Formula, System, Functional, Remark, log10 of the high-pressure-limit rate constant (cm³ molecule⁻¹ s⁻¹) at 100 °C, log10 of the high-pressure-limit rate constant (cm³ molecule⁻¹ s⁻¹) at 200 °C, log10 of the high-pressure-limit rate constant (cm³ molecule⁻¹ s⁻¹) at 300 °C, log10 of the high-pressure-limit rate constant (cm³ molecule⁻¹ s⁻¹) at 400 °C
gas-phase ligand exchange Ru(CH2CHCH2)2(cod) + SiH3N(CH3)2 → Ru(CH2CHCH2)(N(CH3)2)(cod) + SiH3CH2CHCH2, "cod: 1,5-cyclooctadiene", transition-state theory with Eckart tunneling on r2SCAN-D4//ωB97X-D3(BJ), "not checked against measurements; part of the path wasn't followed, so the barrier may be higher", -43.4, -37.8, -34.1, -31.5